First-principles data

HZO (Pc), Ta incorporated on the Hf sublattice adjacent to Sr incorporated on the Hf sublattice, alloy with ordered site occupancies, energetically preferred defect structure taken separately for each charge by DFT-HSE06 (remark: the supercell may bias an open shell's anisotropy; not checked against measurements) => ∂E^f/∂ε_biax, (001) plane, tensile ε > 0, q = -2, EF = VBM -215 meV/%, strain derivative of the defect formation energy under uniaxial tension along [100], charge state -2, Fermi level at the VBM -15 meV/%